Computed values

* Li_Zr substitutional defect in amorphous Ru$_{50}$Zr$_{50}$, sample mean, one value per site: PBEsol on r2SCAN geometries (remark: not checked against measurements; a learned potential made the glass; some hops end in hardly any well; only 1 site gave a value; sites were chosen for an easy hop of the host's atom) E$_{m}$ (hop into adjacent Zr vacancy) 0.21 eV